Simulation summary

1. monoclinic Ag2HgSnSTe3 (Cm): SG4 (remark: without LO-TO splitting) highest optical phonon frequency at Γ 296 cm-1
2. tetragonal LuCoIrGe2 (I-4m2): HSE06 (remark: without LO-TO splitting) highest optical phonon frequency at Γ 306 cm-1
3. trigonal CaLa2Te3 (P-3m1), shear strain of +1.8% between the [0001] and [1-100] directions: PET-OMat-S (machine-learned potential) (remark: without LO-TO splitting) highest optical phonon frequency at Γ 168 cm-1
4. cubic LiNbIrIn (F-43m): BLYP (remark: without LO-TO splitting) highest optical phonon frequency at Γ 366 cm-1
5. trigonal Fe2Ga3 (P-3m1): r²SCAN (remark: without LO-TO splitting) highest optical phonon frequency at Γ 294 cm-1
6. cadmoselite (cadmium selenide), shear strain of +3.38% between the [1-100] and [0001] directions: GGA-PBEsol (remark: without LO-TO splitting) highest optical phonon frequency at Γ 184 cm-1
7. orthorhombic Ga5N3PAs (Imm2): PET-OMAD-S (machine-learned potential) (remark: without LO-TO splitting) highest optical phonon frequency at Γ 562 cm-1
8. monoclinic La2Fe2Al2C (C2/m): GGA-PBEsol (remark: without LO-TO splitting) highest optical phonon frequency at Γ 844 cm-1
9. trigonal GaB2P3 (P3m1): r²SCAN (remark: without LO-TO splitting) highest optical phonon frequency at Γ 766 cm-1
10. MgIrZn (I4mm): GGA-PBEsol (remark: without LO-TO splitting) highest optical phonon frequency at Γ 313 cm-1
11. RbKAuAs (Ama2): HSE06 (remark: without LO-TO splitting) highest optical phonon frequency at Γ 208 cm-1
12. tetragonal MgFeNi2C (P4/mmm), -1% [100] uniaxial strain: r²SCAN (remark: doubtful; without LO-TO splitting) highest optical phonon frequency at Γ 618 cm-1
13. CuIn2AsSe2 (I-4m2), +3% biaxial strain in the (001) plane, other dimensions held: r²SCAN (remark: without LO-TO splitting) highest optical phonon frequency at Γ 204 cm-1
14. trigonal LaAgZnAs2 (P3m1): r²SCAN (remark: without LO-TO splitting) highest optical phonon frequency at Γ 187 cm-1
15. InTiGa2 (P4/mmm): PET-MAD-S 1.6 (machine-learned potential) (remark: without LO-TO splitting) highest optical phonon frequency at Γ 213 cm-1
16. cubic Pd2AgZn (Fm-3m): LDA (remark: without LO-TO splitting) highest optical phonon frequency at Γ 212 cm-1
17. trigonal Ga5AlP3As3 (P3m1): GGA-PBEsol (remark: without LO-TO splitting) highest optical phonon frequency at Γ 440 cm-1
18. monoclinic Mg6IrRh2Cu3 (C2/m), under an applied pressure of 12 GPa: PET-OMAD-S (machine-learned potential) (remark: without LO-TO splitting) highest optical phonon frequency at Γ 400 cm-1
19. tetragonal Mg3BN3 (magnesium boron nitride) (P4/mmm), under an applied pressure of 4 GPa: r²SCAN (remark: without LO-TO splitting) highest optical phonon frequency at Γ 1800 cm-1
20. FeRh2In (P4/mmm): GGA-PBEsol (remark: without LO-TO splitting) highest optical phonon frequency at Γ 228 cm-1
21. HfNb2 (Cmmm), on the lattice of TaNb2: GGA-PBEsol (remark: without LO-TO splitting) highest optical phonon frequency at Γ 219 cm-1
22. TiN (P-62m): HISS (remark: without LO-TO splitting) highest optical phonon frequency at Γ 792 cm-1
23. B4P3N (Imm2), +1% biaxial strain in the (010) plane: rVV10 (remark: without LO-TO splitting) highest optical phonon frequency at Γ 1078 cm-1
24. Al2Se5 (C2/m), -3% uniaxial strain along [010], other dimensions held: r²SCAN+D3(BJ) (remark: without LO-TO splitting) highest optical phonon frequency at Γ 466 cm-1